DFT results

DFT-r2SCAN predicts that RhNaRb2H6 [P-3m1] has a ρ of 2.820 g/cc, a mean distance to the closest neighbouring atom of 1.979 Å, an a-axis length of 6.067 Å, a c lattice constant of 5.594 Å and an average nearest-neighbor distance around Rb (CN = 9) of 2.999 Å.
DFT-r2SCAN predicts that Ir6TiHf [Fm-3m] has a ρ of 19.33 g/cc, a mean distance to the closest neighbouring atom of 2.757 Å, an a-axis length of 7.797 Å, an average nearest-neighbor distance around Ti (CN = 12) of 2.757 Å and an average nearest-neighbor distance around Hf (CN = 12) of 2.757 Å.
DFT-r2SCAN predicts that AuLi [P4/mmm] (3 + 3 superlattice) has a ρ of 10.04 g/cc, a mean distance to the closest neighbouring atom of 2.617 Å, an a-axis length of 3.430 Å, a c lattice constant of 8.599 Å, an average nearest-neighbor distance around Li (CN = 8) of 2.795 Å and an average nearest-neighbor distance around Au (CN = 8) of 2.768 Å.
DFT-r2SCAN gives CdNa2Te2 [P3m1] a ρ of 4.468 g/cc, a mean distance to the closest neighbouring atom of 2.970 Å, an a-axis length of 4.827 Å, a c lattice constant of 7.618 Å and a ⟨d⟩ from the Te site to its 7 NNs of 3.124 Å.
DFT-r2SCAN gives HgAg2SbTe4 [I-42m] a ρ of 6.257 g/cc, a mean distance to the closest neighbouring atom of 2.803 Å, an a-axis length of 6.569 Å, a c lattice constant of 12.89 Å and a ⟨d⟩ from the Hg site to its 4 NNs of 2.863 Å.
DFT-PBEsol predicts that Rh2IrTe3S6 [C2/m] has a ρ of 6.500 g/cc, a mean distance to the closest neighbouring atom of 2.424 Å, an a-axis length of 6.178 Å, a b of 10.60 Å, a lattice angle β of the conventional cell of 102.4 degrees and an average nearest-neighbor distance around Rh (CN = 6) of 2.351 Å.
DFT-r2SCAN gives MgBeZn2S4 [P3m1] a ρ of 3.184 g/cc, a mean distance to the closest neighbouring atom of 2.265 Å, an a-axis length of 3.761 Å, a c lattice constant of 12.45 Å and a ⟨d⟩ from the S site to its 4 NNs of 2.315 Å.
DFT-r2SCAN predicts that CsCl-type GaCo (+1% uniaxial strain along [001]) has a ρ of 9.271 g/cc, a mean distance to the closest neighbouring atom of 2.465 Å, a shortest Ga nearest-neighbour distance of 2.465 Å, a longest Ga bond length in the first coordination shell of 2.465 Å and a ⟨ε_⊥⟩ of -0.410 %.